Compound	Case	Method	Remark	Result
melt-quenched amorphous InGaZnO4 (quench rate 3 K/ps)	Ga atom (bonded to 4 O at 1.81 to 1.85 Å), defect-free, quenched sample 8	HSE06 on r2SCAN geometries	such values missed their lab check; a learned potential made the glass; the sign means little, as η is near 1	quadrupole coupling C_Q of ⁷¹Ga 9.1 MHz
amorphous oxide with a metal composition of In:Ga:Zn = 1:3:2	Ga atom (bonded to 4 O at 1.82 to 1.89 Å) (the lower in coupling of 2 such), defect-free, quenched sample 2	LAK on r2SCAN geometries	such values missed their lab check; a learned potential made the glass; the sign means little, as η is near 1	quadrupole coupling C_Q of ⁷¹Ga 9.7 MHz
amorphous Ga-Zn-O with Ga:Zn = 2:1	Ga atom (bonded to 4 O; 3.32 Å from the defect) at an O vacancy holding one H (charge +1; as H on metal; the missing O was bonded to 2 Ga and 2 Zn; nearest metals Ga at 1.8 Å, Zn at 2.1 Å, Ga at 2.4 Å, Zn at 2.6 Å and Ga at 3.4 Å)	HSE06 on r2SCAN geometries	such values missed their lab check; a learned potential made the glass	quadrupole coupling C_Q of ⁷¹Ga 6.8 MHz
amorphous In-Ga-O with In:Ga = 1:2	Ga atom (bonded to 4 O; 3.51 Å from the defect) at interstitial H (charge +1; as a hydroxyl; nearest metals Ga at 2.3 Å, In at 2.5 Å, In at 2.5 Å, Ga at 2.7 Å and Ga at 2.9 Å)	HSE06 on r2SCAN geometries	such values missed their lab check; a learned potential made the glass	quadrupole coupling C_Q of ⁷¹Ga -21.6 MHz
amorphous oxide with a metal composition of In:Ga:Zn = 1:2:1	Ga atom (bonded to 4 O; 3.67 Å from the defect) at an O vacancy (charge 0; the missing O was bonded to 2 Ga and 1 Zn; nearest metals Zn at 1.6 Å, Ga at 1.6 Å, Ga at 1.6 Å, Ga at 3.1 Å and Ga at 3.3 Å)	HSE06 on r2SCAN geometries	such values missed their lab check; a learned potential made the glass; the sign means little, as η is near 1	quadrupole coupling C_Q of ⁷¹Ga 22.6 MHz
Ga2O3 in the amorphous state	Ga atom (bonded to 4 O at 1.83 to 1.94 Å), defect-free, quenched sample 3	HSE06 on r2SCAN geometries	such values missed their lab check; a learned potential made the glass	quadrupole coupling C_Q of ⁷¹Ga 21.4 MHz
amorphous In-Ga-O with In:Ga = 1:5	Ga atom (bonded to 4 O at 1.82 to 1.87 Å) (the lower in coupling of 2 such), defect-free, quenched sample 2	HSE06 on r2SCAN geometries	such values missed their lab check; a learned potential made the glass	quadrupole coupling C_Q of ⁷¹Ga 12.9 MHz
amorphous In-Ga-Zn oxide (In:Ga:Zn = 1:1:2)	Ga atom (bonded to 4 O at 1.81 to 1.87 Å), defect-free, quenched sample 4	r2SCAN with semicore states	such values missed their lab check; a learned potential made the glass	quadrupole coupling C_Q of ⁷¹Ga -10.5 MHz
amorphous oxide with a metal composition of In:Ga:Zn = 1:4:1	Ga atom (bonded to 4 O; 3.65 Å from the defect) at an O vacancy holding one H (charge -1; as H on metal; the missing O was bonded to 1 In and 2 Ga; nearest metals Ga at 1.7 Å, In at 1.8 Å, Ga at 2.3 Å, Ga at 3.2 Å and Ga at 3.3 Å)	r2SCAN	such values missed their lab check; a learned potential made the glass; metals trap two of the electrons, and in HSE06 such forms are almost never as stable as charge +1	quadrupole coupling C_Q of ⁷¹Ga 21.5 MHz; field-gradient asymmetry η 0.08
amorphous Ga-Zn oxide (Ga:Zn = 5:1)	Ga atom (bonded to 4 O; 3.43 Å from the defect) at an O vacancy (charge 0; the missing O was bonded to 3 Ga; nearest metals Ga at 1.5 Å, Ga at 1.6 Å, Ga at 2.2 Å, Ga at 3.4 Å and Ga at 3.7 Å)	HSE06 on r2SCAN geometries	such values missed their lab check; a learned potential made the glass	quadrupole coupling C_Q of ⁷¹Ga -19.2 MHz
amorphous oxide with a metal composition of In:Ga:Zn = 5:1:3	Ga atom (bonded to 4 O; 3.54 Å from the defect) at interstitial H (charge +1; as a hydroxyl; nearest metals Zn at 2.4 Å, In at 2.5 Å, In at 2.8 Å, In at 3.0 Å and In at 3.1 Å)	r2SCAN	such values missed their lab check; a learned potential made the glass; the sign means little, as η is near 1	quadrupole coupling C_Q of ⁷¹Ga 18.0 MHz; field-gradient asymmetry η 0.90